DFT results

compound, space group, method, remark, energy of mixing from NbB2 and NbC2 in the P63/mmc structure [meV/atom]
NbBC, P-6m2, HSE06, doubtful: the cell and its end members may not have kept one structure, -264.5
Nb4B7C, P-6m2, MS-B86bl, doubtful: the cell and its end members may not have kept one structure, 0.069